First-principles data

Crystal & Symmetry & System & Functional & Remark & Result & expt. \\
\hline
alpha-Ga4GeO8 & - & H in an interstitial position & hybrid DFT (HSE06) & - & (+/-) CTL above the VBM 4.03 eV; (+/-) CTL below the CBM 0.23 eV & - \\
Ca6Bi2AsP & P21/c & As vacancy & r2SCAN+rVV10 with HSE06 band edges & - & ZPL energy for electron capture by the +2 charge state 0.69 eV; d_FC (electron capture, initial charge state +2) 0.31 eV; average phonon energy for electron capture in charge state +2 21 meV; lower bound on the electron–phonon coupling strength (Huang–Rhys S) for electron capture at defect charge +2 14.6; classical energy barrier to non-radiative electron capture by the defect in charge state +2 0.12 eV; PL band maximum ħω_max for radiative capture of a CBM electron in charge state +2 0.38 eV & - \\
Si & - & Sb at a substitutional site complexed with a Si interstitial & hybrid DFT (HSE06) & the host may rearrange around Sb_Si–Si_i(-1) & complex binding energy (Sb_{Si}^{+} + Si_{i}^{-} + e⁻ → (Sb_{Si}-Si_{i})^{-}, > 0 is attractive) 0.59 eV & - \\
BaZn2Si2O7 & #63 & - & DFT (r2SCAN) & - & enthalpy of formation -2.68 eV per atom & - \\
Mg2TeSe & #122 & Te-on-Se antisite & r2SCAN+rVV10 with HSE06 band edges & - & PL band width W(300 K) for electron capture by the +1 state 0.35 eV & - \\
CuGa3P2Se2(001) & #115 & terminated by a half-occupied layer of Cu, with Se beneath, from the bulk band edges & DFT (r2SCAN) & - & IP 4.69 eV & - \\
gamma-Ti3O5(001) & - & O-terminated, with Ti and O beneath & DFT (r2SCAN) & - & E_vac − E_F 3.72 eV & - \\
SrMgF4 & Cmcm & (010) surface, ending in 2 F over Sr, from the bulk band edges & DFT (r2SCAN) & - & conduction band minimum below the vacuum level 1.89 eV & - \\
double perovskite Ca2FeOsO6 & P21/c & (10-1) surface, ending in half a plane of O over half a plane of O, O, Ca2FeOs, O, 2 O, 2 O and O & r2SCAN+U & - & onset of empty surface states below the bulk CB edge 0.44 eV; tensile surface stress τ averaged over in-plane directions 0.5 N/m & - \\
SrVN2(100) & #14 & Sr-terminated, with N beneath, from the bulk band edges & DFT (r2SCAN) & - & conduction band minimum below the vacuum level 1.65 eV & - \\
K2NaAlP2 & #72 & neutral Al vacancy, Al-rich & r2SCAN+rVV10 & - & formation energy 4.71 eV & - \\
La2ZrS5(100) & #62 & S-terminated, with S and 2 La beneath, from the bulk band edges & DFT (r2SCAN) & - & IP 4.68 eV & - \\
LaMnCuGe2 & I-4m2 & (101) surface, ending in La over Cu & DFT (r2SCAN) & - & E_vac − E_F 2.08 eV & - \\
MgSiAsP(001) & #9 & terminated by a half-occupied layer of MgSi, with AsP beneath, from the bulk band edges & DFT (r2SCAN) & - & IP 4.89 eV & - \\
K(NH3)2NH2(110) & #20 & H-terminated, with H and NH3 beneath, from the bulk band edges & r2SCAN+rVV10 & - & IP 4.09 eV & - \\
YAg3P2S8(001) & #15 & S-terminated, with 2 S, P and S beneath & DFT (r2SCAN) & - & surface energy σ 0.35 J/m2 & - \\
α-MoO3 & Pnma & S on O's site, site 4c at 0.23 0.25 0.03 & hybrid DFT (HSE06) & further charges may be stable & (4+/3+) CTL above the VBM 1.81 eV; (4+/3+) CTL below the CBM 1.73 eV; (3+/0) CTL above the VBM 2.25 eV; (3+/0) CTL below the CBM 1.30 eV & - \\
Sb2Te2S & #166 & substitutional Ni impurity at the Sb site, growth conditions giving the lowest defect formation energy & r2SCAN+rVV10 with HSE06 band edges & further charges may be stable & defect formation energy E^f for a mid-gap Fermi level 0.67 eV & - \\
FeSeS(001) & #31 & Se-terminated, with Fe beneath, from the bulk band edges & hybrid DFT (HSE06) & - & IP 6.10 eV & - \\
La2Ag3Ga(010) & #25 & terminated by a half-occupied layer of LaAg2, with LaAgGa beneath & DFT (r2SCAN) & - & surface energy σ 1.18 J/m2 & - \\
Y3MnB7(010) & #63 & terminated by 2 B, with 2 Y beneath and, on the other side, terminated by 2 B, with Y beneath & DFT (r2SCAN) & - & avg. surface energy γ_s 1.85 J/m2; directionally averaged mean tensile surface stress f 3.4 N/m & - \\
Ta2V2C3(31-1) & #12 & V-terminated, with Ta2C3 beneath & DFT (r2SCAN) & - & E_vac − E_F 3.93 eV & - \\
wurtzite InSb(10-10) & - & InSb-terminated, with InSb beneath, from the bulk band edges & hybrid DFT (HSE06) & - & IP 4.77 eV & InSb (F-43m): ionisation energy 4.77 eV (photothreshold) \\
trigonal YOF & - & Mo in an interstitial position & hybrid DFT (HSE06) & further charges may be stable & (6+/5+) CTL above the VBM 0.74 eV; (6+/5+) CTL below the CBM 5.90 eV; (5+/4+) CTL above the VBM 1.00 eV; (5+/4+) CTL below the CBM 5.64 eV; (4+/3+) CTL above the VBM 1.88 eV; (4+/3+) CTL below the CBM 4.76 eV & - \\
chalcopyrite AgInS2 & - & S-on-In antisite, growth conditions giving the lowest defect formation energy & r2SCAN with HSE06 band edges & - & defect formation energy E^f for a mid-gap Fermi level 2.31 eV & - \\
Cu6NbVTe8 & P-42m & interstitial H, in the growth that favours it most & r2SCAN+rVV10 with HSE06 band edges & - & energy of formation for net charge +1 with the electron chemical potential at the VBM 1.30 eV; energy of formation for net charge 0 with the electron chemical potential at the VBM 1.79 eV; energy of formation for net charge -1 with the electron chemical potential at the VBM 2.57 eV & - \\
Y3AlC3 & Pmma & (101) surface, ending in Y over Al & r2SCAN+rVV10 & - & E_vac − E_F 3.45 eV & - \\
Ba2GeSe2S2(010) & #11 & Se-terminated, with Ba2GeS2 beneath & r2SCAN+rVV10 & - & tensile surface stress τ averaged over in-plane directions 0.0 N/m & - \\
Hg2(AsO4)F & #15 & substitutional Si impurity at the As site & r2SCAN with HSE06 band edges & further charges may be stable & (0/-) CTL above the VBM 0.74 eV; (0/-) CTL below the CBM 1.47 eV & - \\
MgZnSe2(101) & #122 & terminated by a half-occupied layer of Se, with Mg beneath & r2SCAN+rVV10 & - & computed forbidden gap width at the crystal surface 2.58 eV & - \\
Zr5Ga2C3 & R-3m & (01-12) surface, ending in Ga over Zr, Zr, C and ZrC & DFT (r2SCAN) & - & surface energy σ 1.80 J/m2 & - \\
In6TeO12(10-11) & #148 & InO2-terminated, with In beneath, from the bulk band edges & hybrid DFT (HSE06) & - & IP 8.05 eV & - \\